Calculated properties

Cs$_{3}$CoI$_{5}$ (P6$_{3}$) was studied in GGA-PBE, where its E$_{form}$ equals -1.09 eV per atom.
AgF4 (Im-3m) was studied in GGA-PBE, where its E$_{form}$ equals -0.77 eV per atom.
Within r²SCAN, tetraindium triselenide (R$\bar{3}$m) is found to have an E$_{form}$ of -0.30 eV per atom.
Within r²SCAN, Sr2PtIrO5 (P4/m) (no spin) is found to have an E$_{form}$ of -1.76 eV per atom.
Within r²SCAN+U+rVV10, Ag$_{2}$CoBr$_{4}$ (I$\bar{4}$2m) is found to have an E$_{form}$ of -0.48 eV per atom.
SrBeSiO$_{4}$ (I$\bar{4}$) was studied in r²SCAN, where its E$_{form}$ equals -3.18 eV per atom.
Within r²SCAN, magnesium chromate(VI) (Cmcm) is found to have an E$_{form}$ of -2.28 eV per atom. Experimentally, MgCrO4 (phase not stated) has a formation enthalpy of -321.1 kcal/mol (298 K).
Rb$_{7}$Mn$_{2}$F$_{11}$ (I4/mmm) was studied in r²SCAN, where its E$_{form}$ equals -2.93 eV per atom.
HoScS2 (R-3m) was studied in GGA-PBE, where its E$_{form}$ equals -1.93 eV per atom.
Within r²SCAN+rVV10, lutetium oxide chloride (P$\bar{3}$m1) is found to have an E$_{form}$ of -3.46 eV per atom. As measured, LuOCl (phase not stated) has a formation enthalpy of -990 kJ/mol (298 K).
Na2Gd2HgO5 (P21/m) was studied in r²SCAN, where its E$_{form}$ equals -2.45 eV per atom.
Sr$_{2}$CeZrO$_{6}$ (P2$_{1}$/c) was studied in r²SCAN+U, where its E$_{form}$ equals -3.57 eV per atom.